Computed values

Co$_{2}$HfSi$_{2}$ (I4/mmm, No. 139), bismuth-for-silicon substitution, 1 of 10 replaced
functional: PET-OMat-S (machine-learned potential)
energy of substitution: 4.01 eV

Y$_{8}$Ge$_{5}$S (I-4, No. 82), arsenic-for-germanium substitution (site 2 of 2), 1 of 10 replaced
functional: DFT-PBEsol
energy of substitution: -0.92 eV

Sr$_{2}$In$_{3}$ (C2/m, No. 12), cadmium-for-indium substitution (9-fold site), 1 of 18 replaced
functional: DFT-PBEsol
energy of substitution: 0.26 eV

wolframite-type GaTaO$_{4}$ (P2/c, No. 13), scandium-for-gallium substitution, 1 of 4 replaced
functional: DFT-HSE06
remark: doubtful: it includes the strain energy of another functional's geometry
energy of substitution: -4.69 eV

AgCd$_{2}$GaS$_{2}$Se$_{2}$ (Pm, No. 6), germanium-for-gallium substitution, 1 of 4 replaced
functional: DFT-HSE06
energy of substitution: 1.36 eV

Sc$_{4}$SbTe$_{3}$ (Cmmm, No. 65), tin-for-antimony substitution, 1 of 4 replaced
functional: r2SCAN+SOC
remark: doubtful: it includes the strain energy of another functional's geometry
energy of substitution: 0.66 eV

La$_{2}$Pd$_{3}$IrSn$_{4}$ (C222, No. 21), indium-for-palladium substitution (4-fold site), 1 of 9 replaced
functional: GAM
remark: doubtful: it includes the strain energy of another functional's geometry
energy of substitution: 1.22 eV

HfNb$_{2}$P (Cmcm, No. 63), titanium-for-hafnium substitution, 1 of 6 replaced
functional: AM05
remark: doubtful: it includes the strain energy of another functional's geometry
energy of substitution: 0.41 eV

CaSnN2 (I-42d), C substituting for N, 1 in 16
functional: DFT-r2SCAN
energy of substitution: 3.21 eV

CoCuAl$_{4}$ (P3m1, No. 156), silicon-for-aluminum substitution (next to 9 Al and 3 Cu), 1 of 16 replaced
functional: optB88-vdW
remark: doubtful: it includes the strain energy of another functional's geometry
energy of substitution: 0.67 eV

In$_{2}$PbCl$_{2}$Br$_{2}$ (P-1, No. 2), gallium-for-lead substitution, 1 of 5 replaced
functional: rVV10
energy of substitution: 0.94 eV

SnGe$_{11}$ (C2, No. 5), boron-for-germanium substitution (site 4 of 6), 1 of 22 replaced
functional: SevenNet-l3i5 (machine-learned potential)
energy of substitution: 1.18 eV